Calculated properties

P, ultrathin sheet; vdW-DF-cx; EA 4.3 eV